Calculated properties

| crystal | space group | case | method | remark | result |
|---|---|---|---|---|---|
| orthorhombic Mn2 Ni5 Pt1 | Pmmm | -1% uniaxial deformation along [100] | GGA-PBEsol | - | electronic density of states near the Fermi level (within about 0.2 eV) 1.042 states/eV per atom; spin polarization near the Fermi level 12.04 %; highest spin magnetic moment among all atomic sites 3.100 Bohr magnetons; E$_{strain}$ 0.669 meV/atom; uniaxial stress (tension positive) -1.722 GPa |
| trigonal Cd1 Cl1 N1 Si1 | P3m1 | - | LAK | - | electronic density of states near the Fermi level (within about 0.2 eV) 0.259 states/eV per atom |
| hexagonal Se4 Ta1 W1 | P-6m2 | under uniaxial strain of +1.5% in the [11-20] direction, other dimensions fixed | PBE+D3(BJ) | - | electronic density of states near the Fermi level (within about 0.2 eV) 0.419 states/eV per atom; E$_{strain}$ 2.266 meV/atom; uniaxial stress (tension positive) 2.551 GPa |
| tetragonal Hf1 O4 V1 | I-4m2 | starting from the F$_{222}$ structure | GGA-PBEsol | - | electronic density of states near the Fermi level (within about 0.2 eV) 0.553 states/eV per atom; spin polarization near the Fermi level 94.30 %; highest spin magnetic moment among all atomic sites 0.996 Bohr magnetons; ΔE (vs. I-4m2 phase) 0.00 meV/atom |
| hexagonal Bi1 Li6 N1 | P-6m2 | - | SCAN | - | electronic density of states near the Fermi level (within about 0.2 eV) 0.033 states/eV per atom |
| C15 CaPt$_2$ | - | under 1.5 GPa pressure | GGA-PBE | - | electronic density of states near the Fermi level (within about 0.2 eV) 0.696 states/eV per atom |
| cubic N1 Ni4 | P-43m | - | SCAN | - | electronic density of states near the Fermi level (within about 0.2 eV) 0.872 states/eV per atom |
| orthorhombic Pd1 Pt1 Si2 | Pmn2$_1$ | (001)-plane biaxial strain: +1.6% | r2SCAN+rVV10 | - | electronic density of states near the Fermi level (within about 0.2 eV) 0.213 states/eV per atom |
| trigonal Mo1 S3 Se1 V1 | P3m1 | - | LDA | - | electronic density of states near the Fermi level (within about 0.2 eV) 0.399 states/eV per atom; spin polarization near the Fermi level -16.87 %; highest spin magnetic moment among all atomic sites 0.583 Bohr magnetons |
| TiGe | P63/mmc | - | GGA-PBE | doubtful | electronic density of states near the Fermi level (within about 0.2 eV) 0.443 states/eV per atom |
| cubic Ag1 Au1 Cd2 | Fm-3m | fixed AuAgZn$_2$ cell | LAK | - | electronic density of states near the Fermi level (within about 0.2 eV) 0.212 states/eV per atom; average v$_F$ 15.92 10⁵ m/s |
| tetragonal Au1 Zn2 | I4/mmm | - | vdW-DF-cx | - | electronic density of states near the Fermi level (within about 0.2 eV) 0.234 states/eV per atom; average v$_F$ 12.05 10⁵ m/s |
| LaYRu4P4 | C2/m | - | GGA-PBE | - | electronic density of states near the Fermi level (within about 0.2 eV) 0.412 states/eV per atom |
| rhombohedral Au3 Zn1 | R-3m | - | MS2 | - | electronic density of states near the Fermi level (within about 0.2 eV) 0.281 states/eV per atom; average v$_F$ 10.51 10⁵ m/s |
| tetragonal MoO$_2$ | - | - | PW91 | doubtful | electronic density of states near the Fermi level (within about 0.2 eV) 0.503 states/eV per atom; spin polarization near the Fermi level 32.68 % |
| trigonal Co1 Mn1 Ru2 | P3m1 | - | r²SCAN | - | electronic density of states near the Fermi level (within about 0.2 eV) 0.921 states/eV per atom; average v$_F$ 3.624 10⁵ m/s; spin polarization near the Fermi level -12.45 %; highest spin magnetic moment among all atomic sites 2.894 Bohr magnetons |
| B2 TaRu | Pm-3m | - | GGA-PBE | - | electronic density of states near the Fermi level (within about 0.2 eV) 1.491 states/eV per atom; average v$_F$ 3.483 10⁵ m/s |
| trigonal C1 Ge1 Si2 | P3m1 | - | LDA | - | electronic density of states near the Fermi level (within about 0.2 eV) 0.225 states/eV per atom; average v$_F$ 5.450 10⁵ m/s |
| MnP-type PtSi | - | - | GGA-PBE | - | electronic density of states near the Fermi level (within about 0.2 eV) 0.231 states/eV per atom |
| rhombohedral Co4 Fe2 Si1 Zn1 | R-3m | - | GGA-PBEsol | doubtful | electronic density of states near the Fermi level (within about 0.2 eV) 0.314 states/eV per atom; spin polarization near the Fermi level 41.44 % |
| cubic Co2 Fe1 Mg1 | Fm-3m | - | r²SCAN | - | electronic density of states near the Fermi level (within about 0.2 eV) 0.896 states/eV per atom; average v$_F$ 2.697 10⁵ m/s; spin polarization near the Fermi level -66.63 %; highest spin magnetic moment among all atomic sites 2.859 Bohr magnetons |
| VSn2S6 | - | sheet | MS2 | doubtful | electronic density of states near the Fermi level (within about 0.2 eV) 0.311 states/eV per atom |
| tetragonal Al1 Co1 Ni6 | P4/mmm | - | GGA-PBE | - | electronic density of states near the Fermi level (within about 0.2 eV) 1.302 states/eV per atom; spin polarization near the Fermi level -68.95 %; highest spin magnetic moment among all atomic sites 1.863 Bohr magnetons |
| orthorhombic Ag3 Pd3 Sn2 | Pmm2 | (001)-plane biaxial strain: +3% | GGA-PBE | - | electronic density of states near the Fermi level (within about 0.2 eV) 0.382 states/eV per atom; avg. in-plane stress (+ = tension) 3.166 GPa |
| monoclinic ordered PtIrSi$_{0.5}$Ge$_{1.5}$ | Pm | - | LDA | - | electronic density of states near the Fermi level (within about 0.2 eV) 0.154 states/eV per atom |
| hexagonal Co1 Ga1 Hf1 | P-62m | (10-10)-plane biaxial strain: -3% | LDA | - | electronic density of states near the Fermi level (within about 0.2 eV) 0.687 states/eV per atom |
| tetragonal Fe1 Ni1 Pt2 | P4/mmm | - | revPBE | - | electronic density of states near the Fermi level (within about 0.2 eV) 0.793 states/eV per atom; average v$_F$ 3.733 10⁵ m/s; spin polarization near the Fermi level -53.57 %; highest spin magnetic moment among all atomic sites 3.183 Bohr magnetons |
| SrNbO3 | Imma | - | GGA-PBE | - | electronic density of states near the Fermi level (within about 0.2 eV) 0.242 states/eV per atom |
| trigonal Pt3 S1 Se5 | P3m1 | - | rev-vdW-DF2 | - | electronic density of states near the Fermi level (within about 0.2 eV) 0.167 states/eV per atom |
| rhombohedral S1 Sn1 Te1 | R3m | fixed WSTe cell | GGA-PBE | - | electronic density of states near the Fermi level (within about 0.2 eV) 0.541 states/eV per atom; average v$_F$ 8.357 10⁵ m/s |
| monoclinic Ta1 W7 | C2/m | - | r2SCAN+rVV10 | - | electronic density of states near the Fermi level (within about 0.2 eV) 0.350 states/eV per atom |
| In4NPAs2 | P-42m | - | optB88-vdW | doubtful | electronic density of states near the Fermi level (within about 0.2 eV) 0.072 states/eV per atom |